Simulation summary

PBE0-D3(BJ) on r2SCAN+rVV10 geometries gives the reaction Si-N + CH3OH → Si-OCH3 + H-N of one molecule with one Si-N bond in amorphous phase of Si2N2O (attack at Si bearing 1 O and 3 N, one 1.75 Å bond chosen as representative, leaving N attached to 3 Si with its other bonds 87° and 134° from it) (remark: barely checked against measurements; a learned potential made the glass; other bonds change too; probably about 0.2 eV too low, to judge by coupled cluster on molecules; the attacked bond doesn't fully break) a relative TS energy ΔETS (w.r.t. the gas-phase reactant and guest-free glass) of 2.82 eV.